MACE-MPA-0 (machine-learned potential) run on B2NP (space group R3m), (11-20) surface, 7.3 Å film finished: surface formation energy = 0.68 J/m²